Compound	System	Method	Remark	Effective correlation energy U_eff at q = +1 [eV]	Effective correlation energy U_eff at q = 0 [eV]
a-La20Al20O60 (at.%)	point defect As_Al, mean over sites	HSE06	this method failed its lab check; a learned potential made the glass	-1.62	2.80